35 nm of silicon doped to 2.35×10²⁰ cm⁻³ with phosphorus over a background boron concentration of 7×10¹⁷ cm⁻³ following a 0.001 s anneal at 1220 °C
functional: VASP (r2SCAN) with the Fermi model
sheet resistance (R$_{sh}$): 170 Ω/sq
electrically active impurity concentration at the surface: 21.9 10¹⁹ cm⁻³